Calculated properties

r2SCAN meta-GGA gives a Σ11(113) grain boundary in Cu a grain-boundary energy γGB of 0.357 J/m², a grain-boundary free volume of 0.152 Å and a specific grain boundary resistance of 0.061 fΩ m². PET-MAD (a learned potential) predicts that a Σ3(111) GB in pure Mo has a grain-boundary energy γGB of 1.796 J/m² and a grain-boundary free volume of 0.205 Å. r2SCAN (VASP, on a learned potential's structure, cutoff ev: 450, mesh ang: 45, semicore: True) gives a (10-15) grain boundary in Ru, second form a grain-boundary energy γGB of 1.917 J/m².